Computed values

| Formula | Space group | Case | Functional | Distance between V and its 2 nearest O neighbours [Å] | k$_{stretch}$(V–O) for the 2 nearest O atoms [eV/Å²] | Separation between vanadium and its 3rd closest neighbouring oxygen atom [Å] | k$_{stretch}$(V–O) for the 3rd nearest O [eV/Å²] | d(V–O) for the 4th nearest O atom [Å] | V–O stretching force constant for the 4th nearest O atom [eV/Å²] |
|---|---|---|---|---|---|---|---|---|---|
| beta-gallium oxide | C2/m, #12 | vanadium atom occupying a Ga lattice site, octahedral Ga site, charge +2 | DFT-r2SCAN | 1.76 | 16.5 | 1.87 | 7.1 | 1.93 | 4.2 |